amorphous 59.5HfO₂-32.4TiO₂-8.1Y₂O₃ (mol%) by DFT (r2SCAN) (remark: a learned potential made the glass) => static dielectric constant 21.2
a-Sb₃₇P₁₅Se₂₆S₂₂ by DFT (r2SCAN) (remark: a learned potential made the glass) => static dielectric constant 24.4
a-Al₀.₅₈Hf₀.₂₇Si₀.₁₅O₀.₆₈₄N₀.₆₈₄ by DFT (r2SCAN) (remark: a learned potential made the glass) => static dielectric constant 13.2
amorphous Si47Na28B25 oxide by DFT (r2SCAN) (remark: a learned potential made the glass) => static dielectric constant 4.82